DFT results

r²SCAN molecular dynamics gives one impact of a neutral 5 eV O atom on bare (0001) surface of β-Si3N4 in a reconstructed form (incidence along the surface normal, lateral distance 1.78 Å to the N atom 0.8 Å below the top and 0.46 Å to the Si atom 1.9 Å below the top, slab temperature 0 K) (remark: one trajectory, not a mean) an O projectile depth at deepest penetration (from the topmost host atom, positive downward) of 0.61 Å, a smallest projectile–N internuclear distance during the collision of 1.37 Å and a smallest projectile–Si internuclear distance during the collision of 1.33 Å.